Computed values

* 4H-silicon carbide (No. 186), Mo_Si defect, 4H polytype, charge +1, spin 1/2, on the quasi-cubic site of Si, about Cs symmetry, nucleus: Si with 4 C at 1.88 to 1.90 Å, 3.18 Å from the atom with the most spin, mean of 6 alike: HSE06 (remark: the isotropic part lacks core polarization) principal ²⁹Si hyperfine value (smallest in size) -33.8 MHz, principal ²⁹Si hyperfine value (middle in size) -34.1 MHz, principal ²⁹Si hyperfine value (largest in size) -42.1 MHz
* aqueous complexation of [Ru(C2H8N2)(H2O)4]²⁺ by C2H8N2 yielding [Ru(C2H8N2)2(H2O)2]²⁺ + 2 H2O, ligand, in any protonation state: ethylenediamine: ωB97M-V/C-PCM//B3LYP-D4 with no outer waters (remark: the same calculation in ωB97M-V/SMD missed its lab check) log10 of the binding constant at 25 °C 22.6
* antipolar Pbca-ZrO2 with 1.56% O-site vacancies that are not charge-compensated, pseudomorphic to the polar phase's (001) plane biaxially strained by -2%, adopting its own minimum-energy orientation, Zr32O63 cell: HSE06 on r2SCAN+rVV10 geometries (remark: not checked against measurements) energy relative to the polar Pca21 film -32.3 meV per formula unit
* gas-phase ligand exchange between BBr3 and Al(CH3)2Cl to form BBr2Cl and Al(CH3)2Br: CCSD(T)//ωB97X-D3(BJ) (remark: not checked against measurements) reaction enthalpy at 298 K -8.0 kJ/mol
* tetragonal PbTiO3 (P4mm), W on Pb's site: DD-RSH-CAM zero phonon line (hole capture at charge +2) 1.96 eV, relaxation energy (hole capture at charge +2) 1.04 eV, mean phonon energy (hole capture at charge +2) 70 meV, classical barrier to nonradiative capture (hole capture at charge +2) 0.20 eV, emission peak if radiative (hole capture at charge +2) 0.92 eV, emission width at 300 K (hole capture at charge +2) 0.68 eV
* α-quartz SiO2 (P3221), Mg on Si's site next to interstitial Li, net spin 1 μB at charge 0 and 0 μB at charge -1: HSE06 (remark: such values missed their lab check) emission width at 0 K (electron capture at charge 0) 0.72 eV, emission width at 0 K (hole capture at charge -1) 0.53 eV
* thermal ALD of Ru on Ru(10-11) from alternating pulses of (EtCp)2Ru and H2, doses: 10 Pa for 2 s then 100 Pa for 10 s, with 5 s purges: a mean-field microkinetic model on optB88-vdW//rev-vdW-DF2 (worse than guessing on published processes) (remark: this model missed its lab check; the model has no sink for the precursor's carbon, so any that stays limits growth; no growth of Ru, with solid C favoured; that may be false, as this functional puts deposition too far uphill) net Ru growth per cycle (100 °C) 0.00 atoms/nm², net Ru growth per cycle (200 °C) 0.00 atoms/nm², net Ru growth per cycle (300 °C) 0.00 atoms/nm², net Ru growth per cycle (400 °C) 0.011 atoms/nm²
* hafnium dioxide (No. 29), Sc_Hf defect, total magnetization (μB): 2 for q = +1, 1 for q = 0: DD-r2SCAN (remark: the same atoms are lower as another defect; such values missed their lab check) effective phonon energy (charge +1, along the +1/0 configuration coordinate) 27 meV, relaxation energy (charge 0, from the geometry of charge +1) 1.34 eV, Huang Rhys factor (charge 0, from the geometry of charge +1) 39, effective phonon energy (charge 0, along the +1/0 configuration coordinate) 29 meV, emission width at 0 K (electron capture at charge +1) 0.53 eV